Calculated properties

RbCuHfS3 [#63] by r2SCAN+rVV10 → maximum acousto-optical figure of merit n⁶p²/(ρv³) for longitudinal sound waves 27.57 10⁻¹⁵ s³/kg, maximum Brillouin figure of merit n⁷p²/(ρv) 1057.8 10⁻⁹ m² s/kg, mean refractive index change per unit pressure 21.97 10⁻³ per GPa, largest stress-optical coefficient 15.7 per TPa
KNaCu6S4 [#8] by r2SCAN+rVV10 → maximum acousto-optical figure of merit n⁶p²/(ρv³) for longitudinal sound waves 69.95 10⁻¹⁵ s³/kg, maximum Brillouin figure of merit n⁷p²/(ρv) 2363 10⁻⁹ m² s/kg, mean refractive index change per unit pressure 17.20 10⁻³ per GPa, largest stress-optical coefficient 46.93 per TPa